monoclinic In$_5$AlGa$_2$P$_3$Sb$_5$ [No. 6]; PBEsol; mixing energy relative to In$_5$Ga$_3$P$_3$Sb$_5$ and In$_5$Al$_3$P$_3$Sb$_5$ in the Pm structure -1.700 meV/atom